First-principles data

The reaction O-H* + HfCl4 → O-HfCl3* + HCl at a full inhibitor layer of butyl(dimethylamino)dimethylsilane (bound by SiMe2(nBu)(NMe2) + H* → SiC6H15* + C2H7N; 2.1 per nm²) on amorphous SiO<sub>2</sub> surface with an OH density of 4.1 nm⁻² (1.45 nm² cell, gas at 10 Pa) was studied in transition-state theory on HSE06-D3(BJ)//r²SCAN+rVV10 (remark: not checked against measurements; an unconfirmed saddle; one patch of a glass that a learned potential made; the slab has a lower form; with estimated vibrations), where its Arrhenius activation energy of the reaction from the adsorbed state (250 °C) equals 0.92 eV, its log10 of the rate constant of the reaction from the adsorbed state in s⁻¹ (250 °C) equals 4.2, its log10 of the reverse rate constant in s⁻¹ (250 °C) equals 11.9 and its log10 of the reaction probability per collision (250 °C) equals -4.1.